Computed values

Compound	Space group	System	Method	Remark	Surface energy per unit area [J m⁻²]
RuRh2Co2Al5	No. 8	(010) face, 6.2 Å thick film	GAM	doubtful: it includes the strain energy of another functional's geometry	2.64
SrCuIn3	No. 107	(100) face, 4.5 Å thick film	PBEsol	-	0.82
ordered Mg0.5Zn0.5Se	No. 122	(110) face, 6.2 Å thick film	PBEsol	-	0.48
BaPdP	No. 187	(11-20) face, 10.4 Å thick film	r2SCAN	-	0.88
IrPt2	No. 164	(10-10) face, 16.7 Å thick film	r2SCAN	-	2.07
Cd3HgZnS5	R3m	(11-20) surface, 4.1 Å film	r2SCAN+D3(BJ)-ATM	-	0.42
Y2RuNi	No. 123	(110) face, 9.5 Å thick film	LDA	doubtful: it includes the strain energy of another functional's geometry	1.78
BaAuZnIn	No. 160	(11-20) face, 4.5 Å thick film	LDA	doubtful: it includes the strain energy of another functional's geometry	0.92
Ta5Mo3	No. 123	(110) face, 4.5 Å thick film	r2SCAN	-	2.81
Ca2MoO5	No. 5	(100) face, 4.3 Å thick film	LDA	doubtful: it includes the strain energy of another functional's geometry	1.44
titanium(II) selenide (TiSe)	No. 187	(11-20) face, 10.1 Å thick film	HSE06	doubtful: it includes the strain energy of another functional's geometry	1.25
Rb5H3Cl2	No. 12	(100) face, 12.5 Å thick film	PBEsol	-	0.27
iridium monosilicide (IrSi)	No. 14	(010) face, 15.9 Å thick film	r2SCAN+SOC	doubtful: it includes the strain energy of another functional's geometry	2.19
LaNiGa3	No. 119	(100) face, 8.4 Å thick film	HISS+SOC	doubtful: it includes the strain energy of another functional's geometry	1.15
Ti2Ni3	Cmcm	(001) surface, 8.5 Å film	BEEF-vdW	doubtful: it includes the strain energy of another functional's geometry	1.88
Zn2InSb2	No. 164	(11-20) face, 8.6 Å thick film	HSEsol+SOC	doubtful: it includes the strain energy of another functional's geometry	0.50
La6SbTe3S2	No. 12	(010) face, 19.6 Å thick film	BEEF-vdW	doubtful: it includes the strain energy of another functional's geometry	0.87
CdZnO2	Pna21	(010) surface, 10.3 Å film	MACE-MPA-0+D3(BJ) (machine-learned potential)	-	1.04
Pd5Ni7	No. 12	(100) face, 11.7 Å thick film	MACE-MPA-0 (machine-learned potential)	-	1.80
MgY2Te4	No. 12	(010) face, 8.5 Å thick film	PBEsol	-	0.52
MgCdS2	R3m	(11-20) surface, 4.1 Å film	r2SCAN+D3(BJ)-ATM	-	0.57
Ti3Fe2Al	No. 123	(101) face, 11.1 Å thick film	r2SCAN	-	2.41
Au6CuIn2	No. 136	(001) face, 4.0 Å thick film	optB88-vdW	doubtful: it includes the strain energy of another functional's geometry	0.95
Co6BSn2	Fm-3m	(111) surface, 4.3 Å film	PBEsol	-	1.89